{"formula": "gaseous Hf(CH2tBu)Cl3", "case": "name: trichloro(neopentyl)hafnium", "xc": "binary-encounter-Bethe (BEB) theory on Hartree-Fock orbitals with an ωB97M-V threshold", "remark": "not checked against measurements; Hartree-Fock's electronic state may differ from DFT's", "electron-impact ionization rate constant (Maxwellian EEDF, Te = 2 eV) [m³/s]": 3.5e-16, "electron-impact ionization rate constant (Maxwellian EEDF, Te = 3 eV) [m³/s]": 3.6e-15, "electron-impact ionization rate constant (Maxwellian EEDF, Te = 5 eV) [m³/s]": 2.8e-14, "electron-impact ionization rate constant (Maxwellian EEDF, Te = 10 eV) [m³/s]": 1.6e-13}
{"formula": "Cl in place of one Si atom 2.6 Å below the Si-terminated MnP-type RhSi(011) surface", "case": "axes b < a < c", "xc": "rev-vdW-DF2", "remark": "this method missed its lab check on pure metals", "ΔE for host + HCl(g) → host with Cl replacing one Si + ½ H2(g) + Si(s) [eV]": 3.93, "solute segregation energy (zero at the corresponding site 4.2 Å deep, negative where this site is more stable) [eV]": 0.60}
{"formula": "F on O's site in a stack of amorphous Al2O3 between W(110) electrodes with 6.2 more O per nm²", "case": "1.8 Å from the electrode's outer plane at interface 1, at a site bonded to 1 Al + 3 W, 8.8×10¹³ per cm²", "xc": "r²SCAN", "remark": "one site in one model; the defect moves or rebonds away from this site; only its sign was checked against measurements", "change in electron barrier height, ΔΦB,n (positive = higher EWF) [eV]": 0.26}
{"formula": "amorphous In2O3 (a-In2O3)", "case": "In atom (bonded to 5 O at 2.08 to 2.20 Å), defect-free, quenched sample 1", "xc": "r2SCAN with semicore states", "remark": "such values missed their lab check, which had only other elements; a learned potential made the glass", "¹¹⁵In NMR quadrupolar coupling parameter C_Q [MHz]": 128}
{"formula": "amorphous WO3 with 4.1 OH per nm² (a model of tungsten's native oxide), carrying the product of O-H* + MoO2Cl2 → O-MoO2Cl* + HCl", "case": "reaction MoO2Cl* + H2 → MoHOCl(OH)*, 1.46 nm² cell", "xc": "optB88-vdW//r2SCAN+rVV10", "remark": "not checked against measurements; one patch of a glass that a learned potential made; the precursor's own reaction is doubtful", "transition-state energy relative to the adsorbed state [eV]": 1.86, "transition-state level, with the zero of energy at the separated reactants [eV]": 1.81, "reaction energy before product desorption, relative to the separated reactants [eV]": 0.66}
{"formula": "Co(CH3N(CH2)CH2CH2N(CH3)CH3)Cl2 adsorbed on Al/Co-terminated CoAl(110)", "xc": "rev-vdW-DF2", "remark": "this method missed its lab check", "formation energy (reference states: Co(s), CH4(g), NH3(g), HCl(g), H2(g)) [eV]": 3.24}
{"formula": "aqueous-phase reaction FeCl2(H2O)4 → FeCl2(OH)(H2O)⁻ + 2 H2O + H⁺", "xc": "r2SCAN-D4/SMD//B3LYP-D4 with no outer waters and a literature proton hydration energy", "remark": "the same calculation in ωB97M-V/SMD missed its lab check; the method's mean absolute error on like measurements is 4.0 log units", "acidity constant pK_a at 25 °C": 6.8}
{"formula": "gaseous bis(N,N'-diisopropylacetamidinato)magnesium (Mg(iPr-amd)2)", "case": "C atom (bonded to H, N and 2 C; one of 4 alike), isolated molecule", "xc": "RPBE ΔSCF on r2SCAN+rVV10 geometries", "remark": "its lab check passed, but lacked some of these elements", "C 1s binding energy (referenced to the vacuum level, calibrated to one measured line) [eV]": 290.80, "C 1s binding energy shift relative to C bonded to 4 H in gas-phase CH4 [eV]": -0.04}
{"formula": "added Rh atom in a-WN", "case": "relaxed from the largest voids, mean over sites", "xc": "r²SCAN", "remark": "a learned potential made the glass", "electrons lost by Rh at its resting site (Bader analysis) [e]": -0.07, "QTAIM atomic volume of Rh at the equilibrium position [Å^3]": 15.5, "local magnetic moment of Rh in the relaxed position [μB]": 0.0, "d_min(Rh–X) at rest, X = any neighbouring atom [Å]": 2.09}
{"formula": "gaseous WCl4", "xc": "PBE0-D3(BJ)", "dipole moment μ [D]": 0.01, "highest occupied molecular orbital eigenvalue, ε_HOMO [eV]": -6.56, "theoretical ΔE_HOMO-LUMO [eV]": 3.63, "zero-point correction [kJ mol⁻¹]": 12.4, "standard molar entropy S°_m(298 K) [J/(mol K)]": 379, "strongest IR band position (harmonic) [cm⁻¹]": 413}
{"formula": "hydroxylated anatase TiO2(001), with 4.7 terminal OH per nm², after replacing 3.1 OH per nm² by F", "case": "1.28 nm² cell", "xc": "r2SCAN+rVV10", "remark": "a rebuilt layer, which a real surface needn't reach", "slab VBM vs. vacuum [eV]": -8.63, "lowest empty electronic level of the slab, measured from vacuum [eV]": -5.81}
{"formula": "clean GaAs(110)", "case": "N atom (in C6H18HfN3; bonded to 2 C and Hf, and to Ga of the surface) of the adsorbed product of the step Hf(NMe2)4 → Hf(NMe2)3* + NMe2*, coverage 0.74 per nm²", "xc": "r2SCAN+rVV10", "remark": "the product may have lower forms", "shortest N-C bond distance [Å]": 1.48, "distance from N to its farthest bonded C neighbor [Å]": 1.49, "bond length d(N-Hf) [Å]": 2.22, "r(N_ads–Ga_surf) [Å]": 2.14, "z coordinate relative to the highest non-hydrogen atom of the slab without adsorbate [Å]": 1.6}
{"formula": "gas-phase reaction CH3CH(CH3)CH2CH(CH3)CH3 → CH3CH(CH3)CH2CHCH3 + CH3", "xc": "r2SCAN-D4//PBE0-D3(BJ)", "remark": "not checked against measurements", "heat of reaction, ΔH, at 298 K [kJ mol⁻¹]": 324.3}
{"formula": "Cl-covered Mo(100) at a coverage of 5.1 Cl atoms/nm², starting from the clean surface", "case": "0.79 nm² cell", "xc": "rev-vdW-DF2//r2SCAN+rVV10", "remark": "a rebuilt layer, which a real surface needn't reach; r2SCAN+rVV10 missed its lab check on level shifts; r2SCAN+rVV10's magnetism here may be an artefact", "electronic work function [eV]": 5.12, "modification-induced work function change, ΔΦ [eV]": 0.76}
{"formula": "amorphous InGaZnO4", "case": "O atom (bonded to 1 In and 2 Ga; 2.72 Å from the defect) at an O vacancy (charge +2; the missing O was bonded to 2 In and 1 Ga; nearest metals Ga at 2.1 Å, In at 2.5 Å, In at 2.5 Å, Ga at 2.6 Å and Ga at 3.3 Å)", "xc": "HSE06 on r2SCAN geometries", "remark": "such values missed their lab check; a learned potential made the glass", "¹⁷O QCC (C_Q) [MHz]": 5.56}
{"formula": "gas-phase dissociation MgCl(OEt)⁺ → Mg(OEt)⁺ + Cl", "xc": "ωB97M-V//ωB97X-D3(BJ)", "remark": "not checked against measurements", "dissociation energy D_0 [eV]": 2.82}